We ran HSE06 on NaLiBe2As2 [No. 164] and found that its theoretical lowest direct bandgap is 2.550 eV.
We ran LDA on ZrMo2Se8 [No. 164] and found that its E_form is -0.22 eV/atom.
When CsHSe [No. 40] is calculated with PET-MAD-S 1.6 (machine-learned potential), the minimum optical phonon frequency ω_min at the Γ point (imaginary modes negative) is 35.40 1/cm.
When Cd5SSe4 [No. 160] is calculated with PBEsol, the direction-averaged hole mass m_h (harmonic mean) is 0.160 m0.
We ran MACE-MPA-0 (machine-learned potential) on pyrite-type magnesium peroxide (+1.5% uniaxial strain along [001]) (remark: without LO-TO splitting) and found that its highest optical phonon frequency at Γ is 761 1/cm.
When CsSrBiBr6 [No. 149] is calculated with PET-OMAD-S (machine-learned potential), the volume is 43.5 Å³ per atom.
We ran mBEEF on As4S3O [P1] (+1.5% biaxial strain in the (001) plane) and found that its theoretical bandgap energy is 0.53 eV.
We ran HSE12s on La2RuPd [No. 123] and found that its theoretical bandgap energy is 0.00 eV.
When VMoS4 [No. 6] is calculated with rVV10, the volume is 17.9 Å³ per atom.
When Hf2TaReS4Se4 [C2/m] is calculated with rVV10, the DOS within ~0.4 eV of E_F is 0.515 states/eV per atom, the modulus of rigidity (Hill average) is 26.68 GPa, the modulus of elasticity (Hill average) is 65.70 GPa and the Poisson's ratio from the Hill-averaged bulk and shear moduli is 0.231.
We ran DD-RSH-CAM on RbBeP [No. 187] (on the lattice of RbBeAs) and found that its theoretical lowest direct bandgap is 2.049 eV.
We ran HSE06+D3(BJ) on HfSSe [No. 186] and found that its theoretical bandgap energy is 1.31 eV.
We ran HSE06 on Sc2GaAl3P6 [No. 157] (remark: doubtful) and found that its direction-averaged hole mass m_h (harmonic mean) is 3.033 m0.
We ran HSE06 on CaSr3S4 [No. 123] and found that its minimum optical phonon frequency ω_min at the Γ point (imaginary modes negative) is 65.08 1/cm.
We ran PET-MAD-S 1.6 (machine-learned potential) on BaCu2InSn [No. 119] and found that its bulk modulus is 53 GPa.
When MgScNO [No. 51] is calculated with PBEsol, the minimum optical phonon frequency ω_min at the Γ point (imaginary modes negative) is 126.2 1/cm, the ε_∞ (isotropic average) is 5.032, the Tr(κ_L)/3 at 300 K is 37.05 W m-1 K-1, the mean phonon thermal conductivity κ_ph at 300 K, excluding phonon-isotope scattering is 37.77 W m-1 K-1 and the static refractive index n(0) averaged over directions is 2.243.
We ran MACE-MPA-0 (machine-learned potential) on RhGeO4 [No. 65] (remark: without LO-TO splitting) and found that its highest optical phonon frequency at Γ is 679 1/cm.
When Ag4ZnCuAl2 [No. 65] (on the lattice of Pd4ZnCuAl2) is calculated with r²SCAN, the minimum optical phonon frequency ω_min at the Γ point (imaginary modes negative) is -64.54 1/cm.
We ran PET-OMAD-S (machine-learned potential) on CaIrAl4Si2 [No. 123] and found that its volume is 17.8 Å³ per atom.
When YScGe [No. 129] is calculated with HSE06, the volume is 23.2 Å³ per atom.
When Al4PAsSb2 [R3m] (+2.4% shear strain between [1-100] and [11-20]) is calculated with PET-MAD-S 1.6 (machine-learned potential), the energy relative to the unstrained structure is 1.434 meV per atom and the τ is 0.796 GPa.
We ran HSE06 on ZrW2Mo5 [No. 139] (on the lattice of TaW2Mo5) (remark: without LO-TO splitting) and found that its highest optical phonon frequency at Γ is 283 1/cm.
We ran PBEsol on CsKSe [No. 216] and found that its static dielectric constant κ is 6.9.
We ran HSE06 on YAu5 [No. 189] and found that its E_form is -0.44 eV/atom.